Task: estimate the PBEsol result for Y incorporated on the Ba sublattice in rhombohedral BaCu [R-3m, No. 166] (1 in 14).
Answer: density of states N(E) averaged over approximately EF ± 0.4 eV 0.785 states/eV per atom

Task: estimate the r2SCAN result for a neutral Pt-site vacancy (next to 2 Al and 10 Pt) in hexagonal Pt5Al [P-62m, No. 189] (36-atom cell).
Answer: density of states N(E) averaged over approximately EF ± 0.4 eV 0.895 states/eV per atom

Task: estimate the HISS result for tetragonal ScZr2Fe [P4mm, No. 99].
Answer: density of states N(E) averaged over approximately EF ± 0.4 eV 0.550 states/eV per atom

Task: estimate the vdW-DF-cx result for S substituting for P in Ni2PO5 [Fddd] (1 in 4).
Answer: density of states N(E) averaged over approximately EF ± 0.4 eV 0.233 states/eV per atom, net spin magnetic moment per cell 0.001 Bohr magnetons and maximum spin magnetic moment on a single atom 1.288 Bohr magnetons